According to r2SCAN+rVV10, KHg2SO3Cl3 (space group Cmc21, no. 36) has an electrons per atom (filled shells, K 3p) of 6.0, a band centre from the valence band top (filled shells, K 3p) of -11.15 eV, an electrons per atom (filled shells, Hg 5d) of 9.9, a band centre from the valence band top (filled shells, Hg 5d) of -5.45 eV, an electrons per atom (filled shells, S 3p) of 1.9 and a band centre from the valence band top (filled shells, S 3p) of -6.27 eV.